Simulation summary

compound & space group & case & method & volume change (at 1.4% shear strain) [%] & volume change (at 3.5% shear strain) [%] & volume change (at 7% shear strain) [%] & volume change (at 10.5% shear strain) [%] & volume change (at 14% shear strain) [%] & volume change (at 17.5% shear strain) [%] \\
\hline
Mo₅Si₃ & I4/mcm & structure type W₅Si₃, shear plane (110), shear direction [001], other σij = 0 & r²SCAN & 0.0 & 0.1 & 0.2 & 0.5 & 0.8 & 1.3 \\